Calculated properties

## tetragonal Au3Pd (space group I4/mmm, no. 139)
DFT-r2SCAN results
root-mean-square Fermi velocity: 10.56 10⁵ m/s
plasma frequency along a: 7.03 eV
plasma frequency along b: 7.03 eV
plasma frequency along c: 7.32 eV

## orthorhombic HfMoN2 (space group Pnma, no. 62)
DFT-r2SCAN results
root-mean-square Fermi velocity: 3.85 10⁵ m/s
plasma frequency along a: 2.76 eV
plasma frequency along b: 3.80 eV
plasma frequency along c: 2.53 eV

## tetragonal Co2PbZr2 (space group P4/mbm, no. 127)
DFT-r2SCAN results
root-mean-square Fermi velocity: 4.31 10⁵ m/s
plasma frequency along a: 1.77 eV
plasma frequency along b: 1.77 eV
plasma frequency along c: 3.84 eV

## YRuCu (space group Pnma)
DFT-r2SCAN results
root-mean-square Fermi velocity: 2.21 10⁵ m/s
plasma frequency along a: 1.27 eV
plasma frequency along b: 2.00 eV
plasma frequency along c: 1.54 eV

## orthorhombic AsSc2Si (space group Cmcm, no. 63)
DFT-r2SCAN results
root-mean-square Fermi velocity: 4.56 10⁵ m/s
plasma frequency along a: 2.46 eV
plasma frequency along b: 2.31 eV
plasma frequency along c: 3.63 eV

## orthorhombic MgPtSr (space group Pnma, no. 62)
DFT-r2SCAN results
root-mean-square Fermi velocity: 6.39 10⁵ m/s
plasma frequency along a: 3.73 eV
plasma frequency along b: 4.06 eV
plasma frequency along c: 3.36 eV

## tetragonal MgNd2Ni2 (space group P4/mbm, no. 127)
DFT-r2SCAN results
root-mean-square Fermi velocity: 3.59 10⁵ m/s

## tetragonal BNi2 (space group I4/mcm, no. 140)
DFT-r2SCAN results
root-mean-square Fermi velocity: 3.85 10⁵ m/s
plasma frequency along a: 4.69 eV
plasma frequency along b: 4.69 eV
plasma frequency along c: 5.79 eV